Ba2Ca2BiSbO (space group I4mm, no. 107) / r²SCAN+rVV10 / mean net atomic charge of Ba from Bader analysis: 1.29 e / mean net atomic charge of Ca from Bader analysis: 1.42 e / mean net atomic charge of Bi from Bader analysis: -1.92 e / mean net atomic charge of Sb from Bader analysis: -1.97 e / mean net atomic charge of O from Bader analysis: -1.54 e
Pt4Zn7Ga (space group P-1) / r²SCAN / mean net atomic charge of Pt from Bader analysis: -0.92 e / mean net atomic charge of Zn from Bader analysis: 0.46 e / mean net atomic charge of Ga from Bader analysis: 0.47 e
TlAgSr2Br6 (space group R3) / r²SCAN+rVV10 shifted to the HSE06 gap / ordinary index no at 589 nm (E ⊥ c): 1.92 / refractive index at 589 nm for light polarized along c: 1.90
YIrCuGe2 (space group I-4m2) / r²SCAN / mean net atomic charge of Y from Bader analysis: 1.75 e / mean net atomic charge of Ir from Bader analysis: -1.17 e / mean net atomic charge of Cu from Bader analysis: 0.00 e / mean net atomic charge of Ge from Bader analysis: -0.29 e